Calculated properties

When the transition state of the gas-phase protolysis Ti(CH3)2Cp2 + HCOOH → Ti(HCOO)(CH3)2Cp + CpH (singlet reaction channel) is calculated with ωB97X-D3(BJ), the interatomic distance R(Ti-C) of the cleaving bond is 2.46 Å, the MBO(Ti–C) for the breaking bond is 0.68, the interatomic distance R(H-O) of the cleaving bond is 1.24 Å, the MBO(H–O) for the breaking bond is 0.45, the Ti-O distance (forming bond) is 2.02 Å and the MBO of the forming Ti–O bond is 0.44.